- amorphous Ga-Sn oxide (Ga:Sn = 1:1): hybrid DFT (HSE06) (remark: a learned potential made the glass; this method's gaps are too narrow, to judge by measurements; larger cells give narrower gaps) calculated gap with band-tail states included 2.63 eV